Q: What does r²SCAN+rVV10 give for FrCu3SeS (P3m1)?
A: The mean Bader charge (Fr) is 0.83 e, the mean Bader charge (Cu) is 0.28 e, the mean Bader charge (Se) is -0.76 e and the mean Bader charge (S) is -0.89 e.